Computed values

Calculations on (0001)-oriented wurtzite Ga0.67Sc0.33N between short-circuited titanium-terminated TiC(111) electrodes (8 cation planes thick, ordered alloy with zigzag chains of the rarer cation, rock-salt TiC strained to fit the film, single domain, at the interface that the polarization points toward) with r²SCAN+rVV10 (remark: not checked against measurements; the electrode is strained by up to 6.3%; an interface reacted; the film reconstructed here) yield an interfacial Sc–Ti contact density (Sc in the film, Ti in the electrode) of 10.6 per nm², a shortest distance from a film scandium atom to an electrode titanium atom of 3.00 Å and a mean contact distance between the film's scandium and the electrode's titanium atoms of 3.03 Å.